r²SCAN predicts that an O atom (bonded to 1 Ga and 2 Zn; 3.22 Å from the defect) at an O vacancy (charge +2; the missing O was bonded to 1 In and 2 Ga; nearest metals Ga at 2.2 Å, In at 2.5 Å, Ga at 2.7 Å, Ga at 3.2 Å and In at 3.7 Å) in a-InGaZnO4 cooled at a rate of 3 × 10¹² K/s (remark: such values missed their lab check; a learned potential made the glass; includes a lasting rearrangement of the glass) has a ¹⁷O QCC (C_Q) of 3.40 MHz and an asymmetry parameter of the nuclear quadrupole interaction of 0.79.